Computed values

At the DFT-PBEsol level, NbCrMo4 (space group Cmmm) shows a Debye temperature ΘD from the average sound velocity of 460.8 K.

According to DFT-PBEsol, InSiO3 (space group P-31m) (keeping the InGeO3 lattice) has a Debye temperature ΘD from the average sound velocity of 466.6 K.

According to PET-OMat-S (machine-learned potential), NaLiCoS2 (space group Cm) has a Debye temperature ΘD from the average sound velocity of 370.9 K.

At the DFT-r2SCAN level, Rb2LiScH6 (space group Fm-3m) shows a Debye temperature ΘD from the average sound velocity of 332.3 K.

According to DFT-PBEsol, PtAg3 (space group I4/mmm) has a Debye temperature ΘD from the average sound velocity of 240.7 K.

According to vdW-DF2, V3In (space group P4/mmm) has a Debye temperature ΘD from the average sound velocity of 379.7 K.

At the DFT-HSE06 level, Y3Ga2SiGe (space group Cm) shows a Debye temperature ΘD from the average sound velocity of 371.7 K.

According to DFT-PBEsol, Zr2Nb2Si3 (space group C2/m) has a Debye temperature ΘD from the average sound velocity of 430.5 K.

At the DFT-PBEsol level, HfTiGe2O8 (space group C2/m) shows a Debye temperature ΘD from the average sound velocity of 642.8 K.

At the DFT-r2SCAN level, La3Pd4Cd4 (space group Immm) shows a Debye temperature ΘD from the average sound velocity of 173.6 K.

According to DFT-PBEsol, SrRuAl2 (space group Cmcm) has a Debye temperature ΘD from the average sound velocity of 293.6 K.

At the DFT-PBEsol level, VWB4 (space group Pmma) shows a Debye temperature ΘD from the average sound velocity of 740.5 K.

According to DFT-PBEsol, Gd3TiO (space group P-4m2) (keeping the Gd3ZrO lattice) (remark: doubtful) has a Debye temperature ΘD from the average sound velocity of 259.1 K.

At the PET-MAD-S 1.6 (machine-learned potential) level, Ga4B3P7 (space group Imm2) shows a Debye temperature ΘD from the average sound velocity of 592.6 K.

According to DFT-PBEsol, Fr2ZrH6 (space group P-3m1) has a Debye temperature ΘD from the average sound velocity of 160.9 K.

According to DFT-PBEsol, TaWIrRh5 (space group Amm2) has a Debye temperature ΘD from the average sound velocity of 447.2 K.